DFT results

hexagonal Laves phase ZrOs2, (10-10) slab, film thickness 13.4 Å by LDA (remark: doubtful: it includes the strain energy of another functional's geometry) → surface energy 3.41 J/m2
BiSb3Se6, Sn substituting for Sb (site 1 of 3) in a sheet, 1 in 6 by r2SCAN → substitution energy -0.07 eV
Mg2Cd3O5 [Cm, monoclinic] by PBEsol → volume 14.3 Å³/atom
SbAs3P4 [P1, triclinic] by PBE+D3(BJ) → highest zone-centre vibration of the computed cell 343.3 cm⁻¹, energy of mixing from AsP and SbP in the Cmc21 structure 10.10 meV/atom
NaLiTaNbO6 [R3, rhombohedral] by LDA → mean electron mass 1.14 m_e
Ga3Te2Se [C2/m, monoclinic], freestanding sheet, 1L by LDA → energy of formation -0.36 eV/atom
Al4PSbAs2 [Cm, monoclinic] by HSE06@PBE → calculated band gap 1.55 eV
pyrite-type PtSb2, (111) slab, film thickness 7.5 Å by PBEsol (remark: doubtful: the cell's symmetry or starting geometry may have kept it from a lower structure) → mean distance to the nearest neighbour 2.638 Å, distance between the film's outermost nuclei 6.420 Å, shortest distance between two atoms 2.617 Å
LaSi2NbO8 [I-4m2, tetragonal] by HSE06@PBE → calculated band gap 4.35 eV
MgSb2 [P21/m, monoclinic], (010) slab, film thickness 10.1 Å by PBEsol → density of states within about 0.2 eV of the Fermi level 0.262 states/eV per atom
wurtzite AlP, (11-20) slab, film thickness 9.7 Å by LDA → ionization energy 5.96 eV
Ga4AsP3 [P-43m, cubic] by GFN1-xTB (tight binding) → transverse speed of sound in a polycrystal 2.980 km/s, elastic Debye temperature 348.0 K
CoCu [P-6m2, hexagonal], (11-20) slab, film thickness 7.4 Å by PW91 (remark: doubtful: it includes the strain energy of another functional's geometry) → surface energy 1.91 J/m2
InAlN2 [Pna21, orthorhombic], (100) slab, film thickness 11.5 Å by PET-OMAD-S (machine-learned potential) → surface energy 1.72 J/m2
Ag3Cu3In2 [Pmm2, orthorhombic] by WC → density of states within about 0.4 eV of the Fermi level 0.270 states/eV per atom
CaLaCd2 [Fm-3m, cubic], (110) slab, film thickness 8.1 Å by PBE+D4 (remark: doubtful: it includes the strain energy of another functional's geometry) → surface energy 0.86 J/m2